DFT results

Task: estimate the v2-sregTM result for neutral antisite zirconium on the platinum sublattice (site 2 of 4) in ordered Zr0.25Ti0.75PtSi (Pm) (24 atoms/cell).
Answer: DOS within ~0.4 eV of E_F 0.514 states/eV per atom

Task: estimate the DFT-LDA result for CdGa2Se2Te2 (C2).
Answer: calculated widest band gap in the vicinity of the Fermi level 0.920 eV and calculated electronic gap between occupied and empty levels 0.920 eV

Task: estimate the SOGGA11 result for an antimony substitutional on molybdenum (site 1 of 3) in ordered W0.25Mo0.75S0.25Se1.75 (Pm) (substituted fraction x = 1/12) (remark: doubtful: it includes the strain energy of another functional's geometry).
Answer: substitutional energy 4.5 eV

Task: estimate the HISS+SOC result for BaMgS2 (100) (Pnma) (14.3 Å thick film).
Answer: calculated band gap E_g 2.4 eV

Task: estimate the DFT (PBEsol) result for a neutral indium vacancy (6-fold site) in PtAu3In2 (C2/m) (relative to the pure elements, supercell of 36 atoms).
Answer: defect formation energy 1.6 eV

Task: estimate the DFT-LDA result for a neutral silicon vacancy (9-fold site) in Zr4NiSi4 (C2/m) (27 atoms/cell) (remark: doubtful: the average over energy may be far from the value at the Fermi level itself, and can even change the other way).
Answer: DOS within ~0.4 eV of E_F 0.596 states/eV per atom

Q: What does optB88-vdW give for a neutral La vacancy in La2Ni4AgP3 (P-4m2) (30-atom cell)?
A: The DOS within ~0.4 eV of E_F is 0.592 states/eV per atom.

Task: estimate the r2SCAN meta-GGA result for ordered Hf0.5Ti0.5N (010) (Pmmn) (4.4 Å thick film).
Answer: DOS within ~0.2 eV of E_F 0.427 states/eV per atom

Task: estimate the PET-OMat-S (machine-learned potential) result for Ga8S8TeSe3 (Pmm2).
Answer: V/N 26 Å³ per atom

Q: What does DFT-LDA give for the (100) surface of BaCaPb (P4/nmm) (10.5 Å film)?
A: The ionization potential (IP) is 2.8 eV.

Task: estimate the r2SCAN meta-GGA result for a lutetium substitutional on barium (site 3 of 3) in Ba4Ta2O9 (P63/m) (substituted fraction x = 1/8).
Answer: substitutional energy 0.5 eV

Q: What does HSEsol give for a film with its surfaces parallel to the (100) planes of LaPtAuAl2 (approximately 9 Å thick, indexed in the ordered unit cell, with Ga on the outermost Al sites)?
A: The workfunction is 3.9 eV.

Q: What does HSE06 hybrid DFT give for Sc2Te3 (R-3)?
A: The a is 7.170 Å, the cell length c is 20.48 Å, the D_calc is 5.164 g/cm3, the mean nearest-neighbor separation is 2.906 Å and the shortest interatomic distance is 2.904 Å.
In experiments on Sc2Te3 (phase not stated), the density is 5.29 g/cm³.

Q: What does r2SCAN meta-GGA give for AgTlI2 (I4/mcm)?
A: The a is 8.416 Å and the cell length c is 7.769 Å.
When it is measured, a = 8.34, c = 7.66 Å (tetragonal, powder).

Task: estimate the WC result for In3Te4 (P-43m).
Answer: DOS within ~0.4 eV of E_F 0.530 states/eV per atom

Task: estimate the r2SCAN meta-GGA result for a film with its surfaces parallel to the (11-20) planes of Mg3Pd (ca. 12 Å thick) (remark: doubtful).
Answer: DOS within ~0.2 eV of E_F 0.491 states/eV per atom

Task: estimate the optB88-vdW result for the (110) surface of RuIr4 (I4/m) (4.3 Å film).
Answer: calculated band gap E_g 0.0 eV

Task: estimate the HSE12s result for Cs2CuAgCrTe4 (Cm).
Answer: calculated band gap E_g 0.0 eV

Task: estimate the PBEsol+D3(BJ) result for AlPSiS (P3m1).
Answer: average electron effective mass 0.57 m₀

Task: estimate the rev-vdW-DF2 result for Sb substituting for Si (next to 5 Si, 4 Ta and 1 W) in TaWSi4 (C2/m) (1 in 24).
Answer: DOS within ~0.4 eV of E_F 0.242 states/eV per atom

Q: What does r²SCAN+D3(BJ)-ATM+SOC give for a neutral carbon interstitial defect in Sr3LaPt8 (Cm) (36 atoms/cell)?
A: The DOS within ~0.4 eV of E_F is 0.489 states/eV per atom.

Q: What does r2SCAN meta-GGA give for V5Sb4 (110) (I4/m) (13.8 Å thick film)?
A: The mean nearest-neighbor separation is 2.626 Å, the film thickness measured between the outermost atomic centers is 11.80 Å and the shortest interatomic distance is 2.500 Å.

Q: What does DFT (PBEsol) give for CoCu2 (111) (Fm-3m) (9.4 Å thick film)?
A: The mean nearest-neighbor separation is 2.321 Å, the film thickness measured between the outermost atomic centers is 7.355 Å and the shortest interatomic distance is 2.272 Å.

Task: estimate the r²SCAN+rVV10 result for a chlorine substitutional on selenium in Sr2Mn2OSe2F2 (I4/mmm) (substituted fraction x = 1/8) (remark: doubtful).
Answer: cell spin magnetic moment 0.000 μ_B and highest spin magnetic moment among all atomic sites 4.086 μ_B

Task: estimate the r2SCAN meta-GGA result for a neutral tungsten vacancy (site 5 of 5) in W5CrN6 (P3m1) (relative to the pure elements, supercell of 48 atoms).
Answer: defect formation energy 1.7 eV

Task: estimate the PET-OMAD-S (machine-learned potential) result for an antimony substitutional on tantalum in γ′-TaCo3 (substituted fraction x = 1/8).
Answer: substitutional energy 1.4 eV

Q: What does r2SCAN meta-GGA give for a neutral tellurium vacancy (site 1 of 2) in Sc6GeAs2Te3 (P-1) (relative to the pure elements, supercell of 36 atoms)?
A: The defect formation energy is 3.8 eV.

Q: What does HISS give for Ti2InN (11-20) (R3m) (7.6 Å thick film) (remark: doubtful: it includes the strain energy of another functional's geometry)?
A: The surface energy γ is 1.9 J m⁻².

Task: estimate the MACE-MPA-0 (machine-learned potential) result for Ti2Co3IrPt2 (C2/m).
Answer: shear sound speed (polycrystalline) 3.100 km s⁻¹ and elastic-constant Debye temperature T_D 430.5 K

Q: What does AM05 give for Pt2CoAl3 (P4/mmm)?
A: The DOS within ~0.4 eV of E_F is 0.456 states/eV per atom.

Task: estimate the r2SCAN meta-GGA result for Ta2W3S8Se2 (P1).
Answer: DOS within ~0.4 eV of E_F 0.218 states/eV per atom

Q: What does r2SCAN meta-GGA give for P substituting for Te (next to 2 Bi, 3 In and 1 Sb) in In2BiSbTe4 (P2/m) (1 in 16) (remark: doubtful: the cells may differ in a second way, such as a distortion that only some of them made, so their differences needn't come from the stated change)?
A: The substitutional energy is 0.5 eV.